Simulation summary

PET-OMat-S (machine-learned potential) predicts that a neutral B interstitial (B_i) in nickel antimonide (NiSb2) in Pa-3 (supercell size: 24 atoms, chemical potential limit: Ni-rich) has a defect formation enthalpy ΔHf of 1.57 eV.
PET-OMat-S (machine-learned potential) gives a neutral missing Sb atom (V_Sb) (site 4 of 4) in ordered In0.25Ga0.75Sb in P3m1 (32-atom supercell, elemental reference states) a defect formation enthalpy ΔHf of 1.66 eV.
MS-PBEl predicts that a neutral Se vacancy (site 1 of 6) in SnGeSSe3 in P3m1 (36-atom cell, from the pure elements) (remark: doubtful: it includes the strain energy of another functional's geometry) has a defect formation enthalpy ΔHf of 1.05 eV.
MACE-MPA-0 (machine-learned potential) gives a neutral N interstitial in Nb3MoCo8 in P3m1 (36-atom cell, from the pure elements) a defect formation enthalpy ΔHf of 0.15 eV.
HSE06 gives a neutral missing O atom (V_O) (site 3 of 7) in rubidium titanium oxide (Rb2Ti6O13) in C2/m (42-atom supercell, elemental reference states) (remark: doubtful: it includes the strain energy of another functional's geometry) a defect formation enthalpy ΔHf of 5.76 eV.
PBEsol gives a neutral missing P atom (V_P) in ordered Ga0.25Al0.75P0.5As0.5 in Cmm2 (32-atom supercell, elemental reference states) (remark: doubtful) a defect formation enthalpy ΔHf of 3.93 eV.
PBEsol predicts that a neutral missing Rh atom (V_Rh) (site 1 of 3) in Y-Rh-Pd compound Y4Rh3Pd in P4/mmm (32-atom supercell, elemental reference states) has a defect formation enthalpy ΔHf of 1.55 eV.
r2SCAN+SOC predicts that a neutral Sc-on-In antisite (12-fold site) in ScAuIn5 in P4/mmm (28-atom cell, from the pure elements) (remark: doubtful: it includes the strain energy of another functional's geometry) has a defect formation enthalpy ΔHf of -1.30 eV.